First-principles data

Task: estimate the r2SCAN meta-GGA result for MgPt6Cu (Fm-3m).
Answer: total DOS at the Fermi energy calculated with SOC 0.78 per eV per atom and cohesive energy with SOC 4.91 eV per atom

Q: What does r2SCAN meta-GGA give for intermetallic BaAg4Au8 (I4/mmm, no. 139)?
A: The total DOS at the Fermi energy calculated with SOC is 0.21 per eV per atom.

Q: What does r2SCAN meta-GGA give for intermetallic Y3Au8Al3 (C2/m, no. 12)?
A: The total DOS at the Fermi energy calculated with SOC is 0.39 per eV per atom.

Task: estimate the r2SCAN meta-GGA result for intermetallic Hf2Co17 (R-3m, no. 166).
Answer: total DOS at the Fermi energy calculated with SOC 0.70 per eV per atom and cohesive energy with SOC 4.84 eV per atom